Calculations on Ca3LaV4O12 in Pm with r2SCAN+U yield an atomic volume of 11.1 Å³/atom.
With r²SCAN, we obtain for the Fe-Al compound Fe$_{5}$Al$_{2}$ in No. 166 a resistivity × MFP, worst axis of 9.27 ×10⁻¹⁶ Ω m² and a current spin polarisation P of 77 %.
With r²SCAN, we obtain for the Nb-W-Mo compound NbWMo$_{14}$ in No. 123 a DOS(E$_{F}$) of 0.45 per eV per atom.
Calculations on the Ti-Ta-Ir compound Ti$_{2}$Ta$_{8}$Ir in No. 12 with r²SCAN yield a total DOS at the Fermi energy calculated with SOC of 1.12 per eV per atom and a cohesive energy per atom with spin-orbit coupling (SOC) of 7.04 eV/atom.